Calculated properties

Crystal; Case; Functional; Result
gaseous SiH2(SH)⁻; singlet, anion of: dihydrido(sulfanyl)silicon; ωB97X-D3(BJ); "energy of zero-point vibrations 0.645 eV; lowest normal-mode frequency (harmonic) 182 cm⁻¹; maximum harmonic wavenumber ν̃_max 2750 cm⁻¹"
gaseous MoCl4(PMe3)⁺; doublet, cation of: tetrachloro(trimethylphosphine)molybdenum; ωB97X-D3(BJ); energy of zero-point vibrations 3.325 eV